Computed values

transition-state theory on optB88-vdW//r2SCAN+rVV10 run on clean W(110), reaction LaCp3 → C15H14La* + H* (by C-H scission; LaCp3 = tris(cyclopentadienyl)lanthanum), cell footprint 1.13 nm², gas pressure set to 10 Pa (remark: r2SCAN+rVV10 missed its lab check on sticking probabilities; crowded by its periodic images; the adsorbed molecule has a nearly broken bond) finished: Arrhenius activation energy of the surface reaction starting from the adsorbed state at 250 °C = 0.11 eV, log10 k_fwd (k_fwd in s⁻¹, adsorbed reactant) at 250 °C = 11.9